Computed values

When NiSeO4·H2O (space group C2/c) is calculated with r2SCAN+U, the magnetic moment is 0.0 Bohr magnetons per atom.
When Co3PtN (space group No. 194) is calculated with r2SCAN, the magnetic moment is 0.0 Bohr magnetons per atom.
We ran r2SCAN+rVV10 on Tl3(CO3)Cl (space group No. 194) and found that its magnetic moment is 0.0 Bohr magnetons per atom.
We ran r2SCAN on copper(I) perrhenate (space group No. 121) and found that its magnetic moment is 0.0 Bohr magnetons per atom.
When Co3Zn2 (space group No. 92) is calculated with r2SCAN, the magnetic moment is 1.0 Bohr magnetons per atom.
We ran PBE on NaCuHf2Se5 (space group No. 63) and found that its magnetic moment is 0.0 Bohr magnetons per atom.
When Cs3CoFeO5 (space group No. 7) is calculated with r2SCAN+rVV10, the magnetic moment is 0.0 Bohr magnetons per atom.
When Cs2AgCuBr5 (space group No. 123) is calculated with r2SCAN+rVV10, the magnetic moment is 0.0 Bohr magnetons per atom.
When Th2Ta2Fe15 (space group No. 166) is calculated with r2SCAN, the magnetic moment is 1.8 Bohr magnetons per atom.
When iron dihydroxide (space group No. 4) is calculated with r2SCAN+U+rVV10, the magnetic moment is 0.0 Bohr magnetons per atom.
When Mn4O3 (space group I222) is calculated with r2SCAN, the magnetic moment is 0.0 Bohr magnetons per atom.
When TlCuTe (space group No. 194) is calculated with r2SCAN+rVV10, the magnetic moment is 0.0 Bohr magnetons per atom.